DFT results

formula; space group; functional; volume [Å³ per atom]
Cd1 Ge1 O5 Sn1; #15; HISS; 12.7